Computed values

Q: What does RPBE//rev-vdW-DF2 give for MoOCl* dissociation to MoO* + Cl* over Si-precovered, Si-terminated Mo₃Si(110) (14.8 adatoms/nm²) (1.35 nm² cell) (remark: this method puts whole depositions too far uphill; an adsorbed state may be short-lived; the surface itself rearranges; the layer rearranges into a higher form than its reference, and a lower one may exist; the layer has a lower arrangement that the search missed)?
A: The reaction energy (each species adsorbed separately) is 0.09 eV.

Task: estimate the r2SCAN+rVV10//rev-vdW-DF2 result for *BH₂F → *BH₂ + *F over Rh(100) (remark: not checked against measurements).
Answer: reaction energy (each species adsorbed separately) -1.94 eV

Q: What does RPBE//rev-vdW-DF2 give for the reaction CH2NH2* → CH2* + NH2* on Al/Cu-terminated θ-CuAl2(101) (remark: not checked against measurements)?
A: The reaction energy (each species adsorbed separately) is -0.42 eV.

Q: What does RPBE//r2SCAN+rVV10 give for the etch step (*NH)(*O)Si(OH)2 + H2O(g) → (*NH)Si(OH)3 + *OH (H2O breaking the Si-O back bond, with a neighbouring group of the surface as the proton's relay; once the site has reacted with 1 H2O) on amorphous Si2N2O with 1.7 NH2, 3.4 OH and 3.4 NH per nm² (at the Si that starts bonded to O at 1.62, O at 1.63, O at 1.66 and N at 1.71 Å, whose 1.66 Å bond breaks, 1.18 nm² cell) (remark: not checked against measurements; its edge-sharing tetrahedra may be unusually reactive; one patch of a glass that a learned potential made; one site of one small amorphous model; the surface is metastable, as it has a lower form)?
A: The reaction energy (from the separated reactants to the product) is 0.62 eV.

Q: What does PBE0-D3(BJ) on r2SCAN+rVV10 geometries give for the reaction Si-O + CH3OH → Si-OCH3 + H-O of one molecule with one Si-O bond in P2O5-SiO2 glass with an atomic ratio Si:P of 8:1 (model composition Si₃₂P₄O₇₄) (at one 1.63 Å bond picked for a low transition state, with the attacked Si bonded to 4 O, and the leaving O to 1 P and 1 Si at an angle of 155° to the bond) (remark: the same calculation in r2SCAN+rVV10 missed its lab check on reaction energies; the glass is a bond-switching model)?
A: The reaction energy (from the free gas and the empty glass, negative if favourable) is -0.31 eV.

Task: estimate the optB88-vdW//rev-vdW-DF2 result for SiF₃N(CH₃)₂(ads) → SiF₂N(CH₃)₂(ads) + F(ads) on Si-terminated Mo₅Si₃(110) (remark: not checked against measurements).
Answer: reaction energy (each species adsorbed separately) -0.56 eV

Task: estimate the RPBE//rev-vdW-DF2 result for Ru(CH₃C(CH₂)CH₃)Cl(CO)₃(ad) → RuCl(CO)₃(ad) + CH₃C(CH₂)CH₃(ad) on RuAl(110) (Al/Ru termination) (remark: this method puts whole depositions too far uphill; a ligand is bound by another atom than usual).
Answer: reaction energy (each species adsorbed separately) -0.06 eV

Task: estimate the optB88-vdW//rev-vdW-DF2 result for the reaction TaCp2* + H* → Ta(Cp)* + CpH* on N-terminated ε-TaN(10-11) (remark: this method puts whole depositions too far uphill).
Answer: reaction energy (each species adsorbed separately) 0.41 eV

Task: estimate the rev-vdW-DF2 result for the reaction N2H4* → NH2NH* + H* on Ru(0001) precovered with 2.0 CH2CHCHCH2 per nm² (1.02 nm² cell) (remark: not checked against measurements).
Answer: reaction energy (each species adsorbed separately) -0.78 eV

Q: What does r2SCAN+rVV10 give for the reaction Sb (adatom) + Si (top layer) → Sb (top layer) + Si (adatom) (an adatom's exchange into the top layer) on clean Si(001)-(2×1) under +1.5% biaxial strain (2.44 nm² cell) (remark: not checked against measurements; a bare dimer is flat rather than buckled in some state; on this stretched face a flat dimer may be lower)?
A: The reaction energy is -0.20 eV.

Q: What does RPBE//rev-vdW-DF2 give for Al(N(CH₃)₂)2* + CuCl* → Al(N(CH₃)₂)2Cl* + Cu* over the η2-CuAl(001) surface terminated by Al and Cu (cell axes b < c < a) (remark: this method puts whole depositions too far uphill)?
A: The reaction energy (each species adsorbed separately) is 0.07 eV.

Q: What does r2SCAN on r2SCAN+rVV10 geometries give for the reaction Hf-N + HCl → Hf-Cl + H-N of one molecule with one Hf-N bond in amorphous-phase Hf₂Si₂O₅N₂ (mean over 3 typical bonds) (remark: the same calculation in r2SCAN+rVV10 missed its lab check on reaction energies; a learned potential made the glass; the search is unsure in glasses with a metal; many such bonds gave no path; at some sites the attacked bond doesn't fully break; at some sites it includes a lasting rearrangement of the glass)?
A: The reaction energy (from the free gas and the empty glass, negative if favourable) is 0.92 eV.

Q: What does r2SCAN+rVV10//rev-vdW-DF2 give for the reaction HfCp2Cl* → HfCpCl* + (Cp)* on Hf/N-terminated HfN(100) (remark: this method puts whole depositions too far uphill)?
A: The reaction energy (each species adsorbed separately) is -0.43 eV.

Task: estimate the optB88-vdW//rev-vdW-DF2 result for SiHCl₃* dissociation to SiHCl₂* + Cl* on the (112) face of Si-terminated tetragonal MoSi₂ carrying 4.0 N(CH₃)₂ per nm² (1.24 nm² cell) (remark: not checked against measurements).
Answer: reaction energy (each species adsorbed separately) -0.47 eV

Task: estimate the RPBE//r2SCAN+rVV10 result for the etch step (*Ge)(*Si)GeF2 + F2(g) → (*Ge)GeF3 + *SiF (F2 breaking the Ge-Si back bond; once the site has reacted with 1 F2) on fluorine-passivated Si₀.₅Ge₀.₅(100)-2×1 surface with a single F bonded to every dimer atom (at the Ge that starts bonded to F at 1.72, F at 1.78, Si at 2.40 and Ge at 2.43 Å, whose 2.40 Å bond breaks, 1.22 nm² cell) (remark: not checked against measurements; one random arrangement of the alloy).
Answer: reaction energy (from the separated reactants to the product, at the best site found) -5.83 eV

Q: What does PBE0-D3(BJ) on r2SCAN+rVV10 geometries give for the reaction Ge-S + H2 → Ge-H + H-S of one molecule with one Ge-S bond in amorphous-phase GeS₂ (at one 2.26 Å bond picked as typical, with the attacked Ge bonded to 4 S, and the leaving S to 2 Ge at an angle of 82° to the bond) (remark: the same calculation in r2SCAN+rVV10 missed its lab check on reaction energies; a learned potential made the glass)?
A: The reaction energy (from the free gas and the empty glass, negative if favourable) is 0.23 eV.

Q: What does HSE06-D3(BJ)//r2SCAN+rVV10 give for the ligand transfer F* + Hacac → acac* + HF, which hands acac to a top Sn atom (originally bonded to 5 O and 1 F) on fluorinated rutile SnO₂ (110) facet with 9.3 × 10¹⁴ F atoms/cm² (1.29 nm² cell) (remark: not checked against measurements; its electronic state is in doubt; sensitive to the slab's thickness; the product has a lower form)?
A: The reaction energy (from the separated reactants to the separated products) is 0.62 eV.

Task: estimate the RPBE//rev-vdW-DF2 result for the decomposition of MoN(PF₃)₃* to Mo(PF₃)₃* + N* on the Mo/N-terminated (001) surface of β-Mo₂N (remark: this method puts whole depositions too far uphill; the program warned about an electronic state).
Answer: reaction energy (each species adsorbed separately) -0.57 eV

Task: estimate the r2SCAN+rVV10//rev-vdW-DF2 result for the reaction Al(CH₃)BrCl* → Al(CH₃)Br* + Cl* on Al-terminated D023-ZrAl₃(110) (remark: this method puts whole depositions too far uphill).
Answer: reaction energy (each species adsorbed separately) 0.00 eV

Task: estimate the RPBE//rev-vdW-DF2 result for HCHO* dissociation to CH₂* + O* on the Ti₅Si₃(0001) surface exposing both Si and Ti (remark: not checked against measurements; the program warned about an electronic state; an adsorbed atom has sunk below the surface).
Answer: reaction energy (each species adsorbed separately) -2.12 eV

Q: What does rev-vdW-DF2//r2SCAN+rVV10 give for the etch step (*N)2(*NH)SiF + CHF3(g) → (*N)2SiF2 + *NH(CHF2) (CHF3 breaking the Si-N back bond (to *NH)) on amorphous Si3N4 with 4.3 F and 4.3 NH per nm² (at the Si that starts bonded to F at 1.59, N at 1.69, N at 1.80 and N at 1.84 Å, whose 1.69 Å bond breaks, 1.16 nm² cell) (remark: not checked against measurements; one patch of a glass that a learned potential made; one site of one small amorphous model; other bonds change too; the surface is metastable, as it has a lower form)?
A: The reaction energy (from the separated reactants to the product, at the best site found) is 1.46 eV.

Task: estimate the PBE0-D3(BJ) on r2SCAN+rVV10 geometries result for the reaction Ta-N + CH3OH → Ta-OCH3 + H-N of one molecule with one Ta-N bond in amorphous-phase Ta₃N₅ (at one 2.04 Å bond picked as typical, with the attacked Ta bonded to 6 N, and the leaving N to 4 Ta at angles of 99°, 112° and 127° to the bond) (remark: the same calculation in r2SCAN+rVV10 missed its lab check on reaction energies; a learned potential made the glass; other bonds change too; the search is unsure in glasses with a metal; the molecule splits at another bond first; the attacked bond doesn't fully break).
Answer: reaction energy (from the free gas and the empty glass, negative if favourable) 0.93 eV

Task: estimate the RPBE//r2SCAN+rVV10 result for the etch step *NH + HF(g) → F (on 1 Ti) + *NH-H (HF splitting its H-F bond) on TiN(111), with a full layer of NH in the places of the next N (0.93 nm² cell) (remark: not checked against measurements; a surface atom is also pulled from its site).
Answer: reaction energy (from the separated reactants to the product) -0.36 eV

Q: What does r2SCAN+rVV10 give for the reaction Si-N + HCl → Si-Cl + H-N of one molecule with one Si-N bond in hydrogenated amorphous silicon carbonitride (a-SiCN:H, 21 at.% H, Si₄₆N₃₂C₂₆H₂₈ cell) (at one 1.73 Å bond picked as typical, with the attacked Si bonded to 2 N and 2 C, and the leaving N to 3 Si at angles of 121° and 122° to the bond) (remark: this method missed its lab check on reaction energies; the glass is a bond-switching model; this glass's gap and easiest reactions may be those of defects; the attacked bond doesn't fully break)?
A: The reaction energy (from the free gas and the empty glass, negative if favourable) is 1.51 eV.

Q: What does RPBE//r2SCAN+rVV10 give for the ligand transfer Cl* + Hdmae → dmae* + HCl (dmae = 2-dimethylaminoethoxide), which hands dmae to a top Ni atom (originally bonded to 5 Cl) on (101̄4) NiCl₂ (1.44 nm² cell) (remark: not checked against measurements; the product has a lower form)?
A: The reaction energy (from the separated reactants to the separated products) is 0.46 eV and the desorption energy of the gaseous product is 0.01 eV.

Q: What does rev-vdW-DF2 give for Ti(CH₃)Cl₃* + Al* → Ti(CH₃)Cl₂* + AlCl* on Al-terminated Al₃Ti(110) (remark: this method puts whole depositions too far uphill)?
A: The reaction energy (each species adsorbed separately) is 0.11 eV.

Task: estimate the rev-vdW-DF2//r2SCAN+rVV10 result for the etch step F2(g) → F (on the site's neighbour Si) + F (on the site's own Si), with the surface's Si-Si (the named bond) parted (the first reaction of F2 near the Si-Si chain bond of (*Si)(*SiH)2SiH) on slab of Si(110) whose top-layer atoms are each capped with one H (1.25 nm² cell) (remark: not checked against measurements).
Answer: reaction energy (from the separated reactants to the product) -6.50 eV

Q: What does r2SCAN+rVV10//rev-vdW-DF2 give for the reaction of adsorbed cyclo[C(CH₃)CH(O)CHCCH] with adsorbed O to adsorbed cyclo[C(CH₃)CCCHCH(O)] and OH on Ir(100) (remark: not checked against measurements)?
A: The reaction energy (each species adsorbed separately) is -0.17 eV.

Q: What does RPBE//r2SCAN+rVV10 give for the reaction O-H* + O-GaEt2* → (O)2GaEt* + C2H6 (later ligand exchange; following O-H* + GaEt3 → O-GaEt2* + C2H6; the grafted Ga is bonded to two O of the surface) on amorphous InGaZnO₄ with 6.9×10¹⁴ OH/cm² (1.16 nm² cell) (remark: not checked against measurements; one patch of a glass that a learned potential made)?
A: The reaction energy (to the separated products) is -0.59 eV and the reaction energy (to the adsorbed products, before desorption) is 1.11 eV.

Q: What does r2SCAN+rVV10 give for the reaction Si-O + HBr → Si-Br + H-O of one molecule with one Si-O bond in BPSG oxide with atomic ratios B/Si = 3/14 and P/Si = 2/14 (simulation cell Si₂₈B₆P₄O₇₅) (at one 1.63 Å bond picked as typical, with the attacked Si bonded to 4 O, and the leaving O to 2 Si at an angle of 141° to the bond) (remark: this method missed its lab check on reaction energies; the glass is a bond-switching model)?
A: The reaction energy (from the free gas and the empty glass, negative if favourable) is 0.84 eV.

Q: What does optB88-vdW//rev-vdW-DF2 give for CCHCHCHCC(ads) → CCCHCHCC(ads) + H(ads) on C54-TiSi₂(131) (Si/Ti termination, a < b < c) (remark: not checked against measurements)?
A: The reaction energy (each species adsorbed separately) is 0.43 eV.

Q: What does RPBE//rev-vdW-DF2 give for the SiH₃SiH₂–H bond-breaking step Si₂H₆* → SiH₃SiH₂* + H* on Si-terminated NbSi₂(101̄2) with 7.8 CH₃ nm⁻² preadsorbed (1.53 nm² cell) (remark: not checked against measurements; the surface itself rearranges; an adsorbed state may be short-lived; it may split as it lands; the layer rearranges into a higher form than its reference, and a lower one may exist; may include a further rebuilding of the surface)?
A: The reaction energy (each species adsorbed separately) is -0.03 eV.